Na2Cd2SSe2 [C2/m] was studied in r2SCAN, where its mean electron mass equals 0.21 electron masses. B2Se2ClF [Amm2] was studied in LDA (remark: doubtful), where its mean electron mass equals 0.55 electron masses. TiSi2C3 [P3m1] was studied in r2SCAN (remark: doubtful), where its mean electron mass equals 1.11 electron masses. Within rVV10, F4 O4 P3 Sb1 [P1] is found to have a mean electron mass of 0.89 electron masses. Al2 Li1 Na1 Se4 [I-4] was studied in r2SCAN, where its mean electron mass equals 0.27 electron masses. Br1 Cl2 Tl1 [Cm] was studied in LDA, where its mean electron mass equals 0.45 electron masses. NaBC [P-6m2] was studied in LDA, where its mean electron mass equals 0.31 electron masses. I5 In1 K2 [C2] was studied in r²SCAN+D4, where its mean electron mass equals 0.54 electron masses. Within PBEsol, Au3 Fr1 S2 [P-3m1] is found to have a mean electron mass of 0.33 electron masses. Ga5 N1 P4 [I-4] was studied in r2SCAN, where its mean electron mass equals 0.13 electron masses. Cd1 Cs1 O4 Rb1 Zr1 [I-4] was studied in r²SCAN+D3(BJ), where its mean electron mass equals 0.51 electron masses. Within AM05, ordered Mg0.75Hg0.25O [Imm2] is found to have a mean electron mass of 0.25 electron masses. Within rVV10, ordered Mg0.5Cd0.5O [R3m] is found to have a mean electron mass of 0.17 electron masses. Within HSE06+D3(BJ), Ga1 In5 S3 Se3 [P3m1] is found to have a mean electron mass of 0.15 electron masses. I6 K1 Rb3 Tl2 [C2] was studied in LDA (remark: doubtful), where its mean electron mass equals 0.37 electron masses. Ba1 P2 Sr1 Zn1 [Cmc21] was studied in mBEEF, where its mean electron mass equals 0.37 electron masses.